Calculated properties

Q: What does PET-OMAD-S (machine-learned potential) give for a neutral scandium monovacancy (14-fold site) in Ir5Sc4Y (space group P4/mmm, no. 123) (40-atom simulation cell, with respect to the elemental phases)?
A: The defect formation energy is 4.65 eV.

Q: What does GGA-PBEsol give for a neutral rhodium monovacancy in AlRh2Ti (space group I4/mmm, no. 139) (32-atom simulation cell, with respect to the elemental phases)?
A: The defect formation energy is 2.52 eV.

Task: estimate the LDA result for a neutral Y vacancy in YAlGe (space group I4/mmm) (30-atom cell, from the pure elements) (remark: doubtful: it includes the strain energy of another functional's geometry).
Answer: defect formation energy 3.24 eV

Task: estimate the MS2 result for neutral antisite sulfur on the bismuth sublattice in Bi2ScS4Br (space group C2/m, no. 12) (48-atom simulation cell, with respect to the elemental phases) (remark: doubtful: it includes the strain energy of another functional's geometry).
Answer: defect formation energy 2.92 eV

Task: estimate the GGA-PBEsol result for a neutral antimony monovacancy (site 1 of 3) in AgPd3Ba2Sb4 (space group P-4m2, no. 115) (30-atom simulation cell, with respect to the elemental phases).
Answer: defect formation energy 1.63 eV

Q: What does r2SCAN+rVV10 give for a neutral calcium monovacancy (site 2 of 3) in Ca6Ge2O (space group P21/c, no. 14) (36-atom simulation cell, with respect to the elemental phases)?
A: The defect formation energy is 1.62 eV.

Task: estimate the r²SCAN result for neutral antisite gallium on the sulfur sublattice (5-fold site) in Bi3GaAg3S8 (space group R-3m, no. 166) (30-atom simulation cell, with respect to the elemental phases).
Answer: defect formation energy 0.76 eV

Q: What does rMS-RPBEl give for a neutral hydrogen interstitial defect in GaHf3N (space group Cmcm, no. 63) (30-atom simulation cell, with respect to the elemental phases) (remark: doubtful: it includes the strain energy of another functional's geometry)?
A: The defect formation energy is -0.42 eV.

Q: What does PET-OMat-S (machine-learned potential) give for neutral antisite platinum on the tin sublattice in SnPtLu (space group P31m, no. 157) (27-atom simulation cell, with respect to the elemental phases)?
A: The defect formation energy is 0.18 eV.

Task: estimate the MS-PBEl result for the neutral tantalum self-interstitial in W2NbTa3C3 (space group P3m1, no. 156) (36-atom simulation cell, with respect to the elemental phases) (remark: doubtful: it includes the strain energy of another functional's geometry).
Answer: defect formation energy 8.51 eV

Q: What does MS-B86bl give for a neutral rhodium monovacancy in Al2CoRh (space group Fm-3m, no. 225) (32-atom simulation cell, with respect to the elemental phases)?
A: The defect formation energy is 2.56 eV.

Q: What does LDA give for neutral antisite nickel on the arsenic sublattice in NiRb2As2 (space group Cmcm, no. 63) (30-atom simulation cell, with respect to the elemental phases) (remark: doubtful: it includes the strain energy of another functional's geometry)?
A: The defect formation energy is 3.66 eV.

Task: estimate the optB88-vdW result for a neutral Zr vacancy in ScZrCoSi2 (space group C2/m) (30-atom cell, from the pure elements) (remark: doubtful: it includes the strain energy of another functional's geometry).
Answer: defect formation energy 3.83 eV

Q: What does HSE06 give for a neutral Ba vacancy in BaAg2Al2 (space group I4/mmm) (25-atom cell, from the pure elements) (remark: doubtful: it includes the strain energy of another functional's geometry)?
A: The defect formation energy is 3.25 eV.

Task: estimate the PET-OMat-S (machine-learned potential) result for a neutral phosphorus monovacancy (site 1 of 3) in Ga7P3AsSb3 (space group P1, no. 1) (42-atom simulation cell, with respect to the elemental phases).
Answer: defect formation energy 2.79 eV

Q: What does MACE-MPA-0 (machine-learned potential) give for a neutral bismuth monovacancy in BiPt2Se3 (space group R-3m, no. 166) (48-atom simulation cell, with respect to the elemental phases) (remark: doubtful: it includes the strain energy of another functional's geometry)?
A: The defect formation energy is -0.05 eV.

Q: What does r²SCAN give for a neutral palladium monovacancy in PdRh2Y5 (space group Fmmm, no. 69) (32-atom simulation cell, with respect to the elemental phases)?
A: The defect formation energy is 2.61 eV.

Task: estimate the GGA-PBEsol result for a neutral hydrogen interstitial defect in IrTiGe (space group Pnma, no. 62) (24-atom simulation cell, with respect to the elemental phases).
Answer: defect formation energy 0.06 eV

Task: estimate the GGA-PBEsol result for neutral antisite scandium on the bismuth sublattice (site 2 of 2) in Bi2ScNaO6 (space group R3, no. 146) (30-atom simulation cell, with respect to the elemental phases).
Answer: defect formation energy -5.53 eV

Task: estimate the GGA-PBEsol result for a neutral carbon monovacancy (site 2 of 3) in VHf4C5 (space group R-3m, no. 166) (30-atom simulation cell, with respect to the elemental phases).
Answer: defect formation energy -0.25 eV

Task: estimate the vdW-DF2 result for a neutral zinc monovacancy (next to 4 Ir and 8 Zn) in Zn5Au2Ir (space group C2/m, no. 12) (32-atom simulation cell, with respect to the elemental phases) (remark: doubtful: it includes the strain energy of another functional's geometry).
Answer: defect formation energy -1.33 eV

Task: estimate the r²SCAN result for a neutral In vacancy (next to 4 P) in In2Al6P5As3 (space group P3m1) (64-atom cell, from the pure elements) (remark: doubtful).
Answer: defect formation energy 4.11 eV

Q: What does GGA-PBEsol give for a neutral copper monovacancy (site 1 of 3) in Cu5Au3 (space group Cmmm, no. 65) (32-atom supercell, Cu-rich conditions)?
A: The defect formation energy is 1.03 eV.

Task: estimate the LDA result for a neutral arsenic monovacancy in Ag2MgAsS4 (space group I-4, no. 82) (32-atom simulation cell, with respect to the elemental phases) (remark: doubtful: it includes the strain energy of another functional's geometry).
Answer: defect formation energy 2.86 eV